First-principles data

HSE06//r2SCAN+rVV10 gives Si<sub>0.5</sub>Ge<sub>0.5</sub>(100)-(2×1) bearing one H on each dimer atom, following adsorption of 4.9 HF per square nanometre (1.23 nm² surface cell) (remark: a rebuilt layer, which a real surface needn't reach; one random arrangement of the alloy; r2SCAN+rVV10 missed its lab check on level shifts) a shift of the vacuum level from the unmodified surface (against the potential deep in the slab) of 0.50 eV.

LAK on r2SCAN geometries predicts that an H on metal at an O vacancy holding one H (charge -1; with two electrons trapped on metals) in amorphous In-Ga-Zn-O (In:Ga:Zn = 1:3:2) (remark: such values missed their lab check, which had only other elements; a learned potential made the glass; some sites may ionize in a larger cell; some sites aren't minima in HSE06; some sites include a lasting rearrangement of the glass; most sites are probably less stable than at charge +1) has a size of the quadrupole coupling C_Q of ²H (mean over 17 sites) of 0.065 MHz, a size of the quadrupole coupling C_Q of ²H (lowest of 17 sites) of 0.038 MHz, a size of the quadrupole coupling C_Q of ²H (highest of 17 sites) of 0.090 MHz, a scatter (1σ) of the size of the quadrupole coupling C_Q of ²H (over 17 sites) of 0.016 MHz, a size of the quadrupole coupling C_Q of ²H (mean over the 5 sites where it's bonded to 1 Ga) of 0.079 MHz and a size of the quadrupole coupling C_Q of ²H (mean over the 3 sites where it's bonded to 1 Ga and 1 Zn) of 0.059 MHz.

r2SCAN+rVV10 predicts that a free-standing (100) film of 7 cation layers cut from cubic (fluorite, Fm-3m) CeO2 (bare) (remark: not checked against measurements; the k-mesh can miss a band edge) has an electron affinity (from the bulk band edge, mean of both faces) of 5.38 eV.

PBE0-D3(BJ) on r2SCAN+rVV10 geometries gives the reaction Si-O + H2 → Si-H + H-O of one molecule with one Si-O bond in organosilicate glass (SiCOH) with CH3/Si = 1 (Si<sub>22</sub>C<sub>22</sub>O<sub>33</sub>H<sub>66</sub> model) (for one reaction site picked to give a low-energy product, where O joining 2 Si at 135° is displaced from Si bonded to 3 O and 1 C, breaking a 1.63 Å bond) (remark: barely checked against measurements; the glass is a bond-switching model; probably about 0.2 eV too low, to judge by coupled cluster on molecules) a transition-state energy (relative to the free gas and the empty glass) of 2.48 eV and an activation barrier (from the molecule's lowest state beside the bond) of 2.26 eV.

LDA gives antipolar orthorhombic (Pbca) ZrO2 with Gd on 3.12% of the cation sites and Nb on 3.12% of the cation sites (stress-free, one quasi-random Zr30GdNbO64 cell) (remark: not checked against measurements; 4f levels left out) a calculated band gap (counting any defect levels) of 3.2 eV.

LAK gives ZrRe2 (P63/mmc) (r2SCAN structure) a ballistic conductance per area (across the (0001) plane) of 0.665 ×10¹⁵ S/m², a ballistic conductance per area (across the (10-10) plane) of 0.605 ×10¹⁵ S/m², a ballistic conductance per area (across the (11-20) plane) of 0.614 ×10¹⁵ S/m² and a ballistic conductance per area (across the (10-11) plane) of 0.638 ×10¹⁵ S/m².

PBE0-D3(BJ) predicts that gaseous BI has a B-I distance (centre to ligand) of 2.133 Å, an intrinsic atomic orbital charge on the central B of -0.15 e and a Bader charge on the central B of 0.30 e.

r²SCAN gives a Pt atom (bonded to 9 Pt at 2.71 to 3.12 Å and 1 Hf at 2.80 Å; 0.3 Å outside the electrode's outer plane) in a stack of monoclinic HfO2(010) between Pt(111) electrodes (remark: one small model of the interface) a Bader charge of Pt (ground state) of -0.34 e.

PBE0-D3(BJ)//ωB97X-D3(BJ) predicts that the gas-phase ion-pair formation e⁻ + Mg(tBu)Cl → Mg(tBu)⁺ + Cl⁻ + e⁻ (remark: not checked against measurements) has a thermochemical threshold energy at 0 K of 7.40 eV.

RPBE-D3//r2SCAN+rVV10 predicts that HfCl<sub>4</sub> on β-Si<sub>3</sub>N<sub>4</sub>(0001) with 6.0 Si-H and 6.0 NH per nm² (intact molecule, surface coverage 0.67 nm^-2) (remark: not checked against measurements) has an adsorption energy (negative if bound) of -0.67 eV.

r2SCAN ΔSCF on r2SCAN+rVV10 geometries gives an O atom (bonded to H and C; donating an H bond to O) of intact adsorbed hexafluoroacetylacetone (enol) on OH-terminated amorphous InGaZnO<sub>4</sub> (6.9 OH nm⁻²) (coverage = 0.86/nm2) (remark: its lab check passed, but had no case like this; one small patch, and a learned potential made the glass; the surface is metastable, as it has a lower form; at best metastable, as a reacted form is lower; a bond of the surface opens) a core-level O 1s binding energy (from the vacuum level of the adsorbate-free surface, calibrated to one measured line) of 537.87 eV, a core-level O 1s binding-energy shift (relative to the substrate's own line) of 3.32 eV, an initial-state part of the O 1s shift (relative to the substrate's own line) of 1.48 eV and a final-state (screening) part of the O 1s shift (relative to the substrate's own line) of 1.84 eV.

B2GP-PLYP-D3(BJ)//ωB97X-D3(BJ) predicts that the gas-phase dissociative ionization e⁻ + SnMe3(OCH2CF3) → SnMe3⁺ + OCH2CF3 + 2 e⁻ (remark: not checked against measurements) has a thermochemical threshold energy at 0 K of 10.10 eV.